Simulation summary

Within transition-state theory on HSE06-D3(BJ)//r2SCAN+rVV10, HfCl4 adsorbed on a full inhibitor layer of (dimethylamino)trimethylsilane (bound by SiMe3(NMe2) + H* → SiC3H9* + C2H7N; 2.5 per nm²) on hydroxylated SiO2(101) in the α-cristobalite phase with 4.9 single (Q³) silanol sites per nm² (1.63 nm² supercell) (remark: not checked against measurements; with estimated vibrations) is found to have a decadic logarithm of the molecular desorption rate constant in s⁻¹ at 150 °C of 11.9 and a decadic logarithm of the molecular desorption rate constant in s⁻¹ at 250 °C of 12.8.
The reaction [C6H5N]H* + HfCl4 → [C6H5N]HfCl3* + HCl at a full inhibitor layer of aniline (bound by aniline + NH2* → C6H6N* + NH3; 3.8 per nm²), less one molecule per cell, on monoclinic HfO2(001) after amination to coverages of 3.8 nm⁻² bridging NH2 and 3.8 nm⁻² bridging OH (1.06 nm² supercell) was studied in r2SCAN+rVV10 (remark: not checked against measurements; the slab has a lower form), where its energy of the separated products relative to the separated reactants equals -0.44 eV.
The reaction RuCp2 → C10H9Ru* + H* (by C-H scission, with the H going to the surface's O; RuCp2 = bis(cyclopentadienyl)ruthenium) on (2×1) oxygen-covered W(110) surface (½ ML in threefold sites) (1.13 nm² supercell) was studied in r2SCAN+rVV10, where its atoms-in-molecules (AIM) charge of the reacting W atom at the transition state equals 0.35 e, its atoms-in-molecules (AIM) charge of the reacting O atom at the transition state equals -1.17 e, its atoms-in-molecules (AIM) charge of the reacting C atom at the transition state equals -0.37 e and its atoms-in-molecules (AIM) charge of the reacting H atom at the transition state equals 0.16 e.
The reaction RuO4 → RuO3* + O* at a full inhibitor layer of diethyl sulfide (bound by Et2S → C2H5S* + C2H5*; 2.2 per nm²), less one molecule per cell, on clean TiN(100) surface (10 Pa gas pressure, 1.78 nm² cell) was studied in transition-state theory on r2SCAN+rVV10 (remark: not checked against measurements; from a constrained structure, not a true saddle; no saddle was found; other bonds change too; with estimated vibrations), where its log10 of the net rate per site in s⁻¹ at 150 °C, ignoring competing reactions equals 4.3, its log10 of the net rate per site in s⁻¹ at 250 °C, ignoring competing reactions equals 4.3 and its log10 of the net rate per site in s⁻¹ at 350 °C, ignoring competing reactions equals 4.2.